{"formula": "AlTi₃C", "sg": "R3̄m", "case": "substitutional Re on the Al site (Re_Al), 1/7 substitution", "xc": "PBEsol", "substitution energy [eV]": 1.2}